{"compound": "ZnInSbSe", "space_group": "R3m", "method": "r2SCAN+rVV10", "κ-weighted median phonon MFP (r2SCAN, BTE, 300 K) [nm]": 43.3, "four-phonon scattering rate of heat-carrying phonons normalized to their total rate at room temperature (Boltzmann equation, r2SCAN functional) [%]": 23.0}
{"compound": "Ti10Ga3Sb3", "space_group": "Fmm2", "method": "isotropic Eliashberg theory in PBEsol", "isotropic Eliashberg Tc [K]": 0.1}
{"compound": "Cu2HgGeTe4", "space_group": "I-4", "system": "temperature: 300", "method": "Boltzmann equation in r2SCAN+rVV10", "remark": "without scattering by electrons", "isotropically averaged lattice contribution to the thermal conductivity at room temperature (vdW-corrected r2SCAN) [W/m·K]": 2.24, "300 K lattice thermal conductivity (LTC) in the lowest-κ direction from r2SCAN Boltzmann transport calculations [W/m·K]": 2.01, "ratio of largest to smallest principal lattice thermal conductivity at room temperature from the phonon Boltzmann equation at the r²SCAN level": 1.17}
{"compound": "Sc3IrZn2", "space_group": "P-3m1", "method": "r2SCAN meta-GGA", "shear elastic modulus [GPa]": 60, "elastic modulus [GPa]": 152}
{"compound": "Ba3ZnNb2O9", "space_group": "P-3m1", "expt.": "density = 6.511 g/cm³ (1:2 ordered hexagonal perovskite, theoretical density from lattice parameters)", "method": "r2SCANh", "theoretical Eg (direct) [eV]": 4.44, "theoretical band-gap energy (incl. SOC) [eV]": 4.19, "crystallographic density Dx [g/cm^3]": 6.54, "energy relative to the most stable decomposition products [meV per atom]": -26}
{"compound": "SrGa2Sb2", "space_group": "P2/m", "method": "r2SCAN meta-GGA", "mean atomic volume [Å3/atom]": 29}
{"compound": "KBa4O5", "space_group": "Immm", "method": "r2SCAN+rVV10, for the best-conducting or the mean polarisation", "energy of the lowest-lying plasmon mode for the most conducting or the mean polarization [eV]": 2.05}
{"compound": "Hg2CdTe2Se", "space_group": "Cmc21", "method": "HSE06+D3", "net spin moment [μB/atom]": 0.0}